r2SCAN+rVV10 predicts that 3R-molybdenum ditelluride (at 600 kelvin) has a 50% thermal conductivity accumulation frequency at 100 nm grain size of 62 1/cm and a 90% thermal conductivity accumulation frequency at 100 nm grain size of 101 1/cm. DFT-r2SCAN predicts that lithium holmium tetraphosphate in C2/c (at 600 kelvin) has a heat-carrier mean free path (median) of 9.7 nm, a v_median of heat-carrying phonons of 2.9 km/s and a median phonon lifetime (heat-carrying modes) of 3.4 ps. DFT-HSE06 gives electrons in Li3SmBi2 in P-3m1 a Seebeck coefficient α for a doping density of 1e+18/cm³ at 300 K of -8 uV/K, a Seebeck coefficient α for a doping density of 1e+19/cm³ at 300 K of -58 uV/K, a Seebeck coefficient α for a doping density of 1e+20/cm³ at 300 K of -105 uV/K and a Seebeck coefficient α for a doping density of 1e+21/cm³ at 300 K of -45 uV/K. r2SCAN + SOC predicts that holes in Ag3TiF7 in R3m (remark: The holes are so heavy that they may hop rather than move in bands, which the calculation assumes) has a Seebeck coefficient α for a doping density of 1e+18/cm³ at 300 K of 875 uV/K, a Seebeck coefficient α for a doping density of 1e+19/cm³ at 300 K of 676 uV/K, a Seebeck coefficient α for a doping density of 1e+20/cm³ at 300 K of 478 uV/K and a Seebeck coefficient α for a doping density of 1e+21/cm³ at 300 K of 279 uV/K.